DFT results

| crystal | symmetry | case | theory | net spin magnetic moment per cell [μB] | maximum spin magnetic moment on a single atom [μB] |
|---|---|---|---|---|---|
| Ag2MnAlS4 | I-4 | neutral Ag vacancy (site 1 of 2), 32-atom cell | HSE03 | 15 | 4.234 |